Computed values

- Be-substituted wurtzite SrO (1 Be replacing Sr, 16 formula units), at zero stress: LDA (remark: not checked against measurements; the wurtzite cell's phonons weren't tested) energy relative to the rock-salt phase 172.9 meV per formula unit
- Zn-substituted wurtzite CaO (1 Zn replacing Ca, 16 formula units), at zero stress: HSE06 on r²SCAN+rVV10 geometries (remark: not checked against measurements; the wurtzite cell's phonons weren't tested) energy relative to the rock-salt phase 134.8 meV per formula unit